Crystal	Symmetry	Theory	Result
Ti2NbAu	P4/mmm	DFT-r2SCAN	ε″ (interband, 3 eV) 16; ε″ (interband, 5 eV) 8.2
sodium iridium boride (NaIr3B2)	P6/mmm	DFT-r2SCAN	ε″ (interband, 3 eV) 10; ε″ (interband, 5 eV) 8.1
Co-Cu compound CoCu	R-3m	DFT-r2SCAN	ε″ (interband, 0.5 eV) 63; ε″ (interband, 0.75 eV) 75; ε″ (interband, 1 eV) 60; ε″ (interband, 1.25 eV) 45; ε″ (interband, 1.5 eV) 29; ε″ (interband, 2 eV) 20
YSc4Pt5	P4/mmm	DFT-r2SCAN	ε″ (interband, 0.5 eV) 48; ε″ (interband, 0.75 eV) 51; ε″ (interband, 1 eV) 20; ε″ (interband, 1.25 eV) 18; ε″ (interband, 1.5 eV) 12; ε″ (interband, 2 eV) 7.8
Ca-Ag-Zn compound Ca6AgZn	I4/mmm	DFT-r2SCAN	ε″ (interband, 0.5 eV) 46; ε″ (interband, 0.75 eV) 25; ε″ (interband, 1 eV) 17; ε″ (interband, 1.25 eV) 15; ε″ (interband, 1.5 eV) 9.8; ε″ (interband, 2 eV) 3.6
lanthanum aluminum bromide (La10Al5Br4)	I4/mcm	r2SCAN+rVV10	ε″ (interband, 0.5 eV) 41; ε″ (interband, 0.75 eV) 40; ε″ (interband, 1 eV) 28; ε″ (interband, 1.25 eV) 23; ε″ (interband, 1.5 eV) 21; ε″ (interband, 2 eV) 17
Sr-Pd-Sn compound Sr2Pd3Sn4	Fmmm	DFT-r2SCAN	ε″ (interband, 0.5 eV) 52; ε″ (interband, 0.75 eV) 38; ε″ (interband, 1 eV) 30; ε″ (interband, 1.25 eV) 25; ε″ (interband, 1.5 eV) 26; ε″ (interband, 2 eV) 22
Sr2Mg6Ag3	P-62m	DFT-r2SCAN	ε″ (interband, 3 eV) 3.0; ε″ (interband, 5 eV) 1.6
NdPt	Pnma	DFT-r2SCAN	ε″ (interband, 0.5 eV) 47; ε″ (interband, 0.75 eV) 41; ε″ (interband, 1 eV) 34; ε″ (interband, 1.25 eV) 22; ε″ (interband, 1.5 eV) 14; ε″ (interband, 2 eV) 13
V-Co-Zn compound V2Co2Zn	P4/mbm	DFT-r2SCAN	ε″ (interband, 0.5 eV) 75; ε″ (interband, 0.75 eV) 46; ε″ (interband, 1 eV) 40; ε″ (interband, 1.25 eV) 38; ε″ (interband, 1.5 eV) 40; ε″ (interband, 2 eV) 35
niobium aluminum boride (Nb3AlB8)	P6/mmm	DFT-r2SCAN	ε″ (interband, 3 eV) 14; ε″ (interband, 5 eV) 9.3
Sc-Mg-Rh compound Sc2MgRh3	P4/mmm	DFT-r2SCAN	ε″ (interband, 0.5 eV) 49; ε″ (interband, 0.75 eV) 46; ε″ (interband, 1 eV) 40; ε″ (interband, 1.25 eV) 29; ε″ (interband, 1.5 eV) 21; ε″ (interband, 2 eV) 12
Y-Sc-Mg-Au compound YScMg2Au4	R-3m	DFT-r2SCAN	ε″ (interband, 0.5 eV) 102; ε″ (interband, 0.75 eV) 37; ε″ (interband, 1 eV) 18; ε″ (interband, 1.25 eV) 11; ε″ (interband, 1.5 eV) 7.3; ε″ (interband, 2 eV) 5.6
Nb5RuPt4	P4/mmm	DFT-r2SCAN	ε″ (interband, 3 eV) 19; ε″ (interband, 5 eV) 14
Zr3Zn2Al	P4/mmm	DFT-r2SCAN	ε″ (interband, 3 eV) 15; ε″ (interband, 5 eV) 8.9
Sc-Rh-Cu compound Sc6RhCu5	Cmmm	DFT-r2SCAN	ε″ (interband, 0.5 eV) 78; ε″ (interband, 0.75 eV) 27; ε″ (interband, 1 eV) 14; ε″ (interband, 1.25 eV) 11; ε″ (interband, 1.5 eV) 9.2; ε″ (interband, 2 eV) 6.9
Y4GeSbSe2	P2/m	r2SCAN+rVV10	ε″ (interband, 3 eV) 8.3; ε″ (interband, 5 eV) 8.3
Ca-Pd-Sn compound CaPdSn6	Amm2	DFT-r2SCAN	ε″ (interband, 3 eV) 12; ε″ (interband, 5 eV) 5.0
MgHf6In	P4/mmm	DFT-r2SCAN	ε″ (interband, 0.5 eV) 74; ε″ (interband, 0.75 eV) 55; ε″ (interband, 1 eV) 56; ε″ (interband, 1.25 eV) 44; ε″ (interband, 1.5 eV) 30; ε″ (interband, 2 eV) 23
Fe-Ni-Al compound Fe2NiAl	Immm	DFT-r2SCAN	ε″ (interband, 0.5 eV) 42; ε″ (interband, 0.75 eV) 34; ε″ (interband, 1 eV) 32; ε″ (interband, 1.25 eV) 22; ε″ (interband, 1.5 eV) 18; ε″ (interband, 2 eV) 13
Sr4Au	Pm-3m	DFT-r2SCAN	ε″ (interband, 3 eV) 2.5; ε″ (interband, 5 eV) 1.7
Co-Ni compound Co7Ni2	P-31m	DFT-r2SCAN	ε″ (interband, 3 eV) 19; ε″ (interband, 5 eV) 4.0
zirconium niobium nitride (Zr3NbN)	Pm-3m	DFT-r2SCAN	ε″ (interband, 3 eV) 16; ε″ (interband, 5 eV) 8.7
InGa9Sn2	P4/mmm	DFT-r2SCAN	ε″ (interband, 3 eV) 7.3; ε″ (interband, 5 eV) 1.6